{"compound": "tetragonal CoCu2O2S2Sr2", "space_group": "I4/mmm", "method": "r²SCAN+rVV10", "magnetic moment [μB/atom]": 0.00}
{"compound": "RbC4O3N2H4Cl", "space_group": "P21/c", "method": "r²SCAN", "density ρ [g/cm³]": 2.13, "energy relative to the most stable decomposition products [meV atom⁻¹]": 83, "E_coh [eV per atom]": 4.80}
{"compound": "Zr5Sn3O", "space_group": "P63/mcm", "method": "r²SCAN", "heat of formation [eV per atom]": -1.14}
{"compound": "PbAc4Te3", "space_group": "I4/mmm", "system": "(001) surface", "method": "r²SCAN+rVV10", "E_surf [J/m²]": 0.62}